Simulation summary

formula	system	method	remark	energy of the substitutional B above the most stable state of B there [eV]	energy of the interstitial B above the most stable state of B there [eV]
B diffusion along the Σ13 (31-40)[0001] symmetric tilt grain boundary in hcp Ru	-	r²SCAN	this method missed its lab check	0.59	0.00
B diffusion along the coincidence interface of Ru(0001) with Ti-terminated TiN(111)	matched at 16:13 surface cells, rotated by 13.9°, TiN strained by 0.3% and 0.3%	GGA-PBEsol	the same calculation in r2SCAN missed its lab check; an idealized interface	0.64	0.00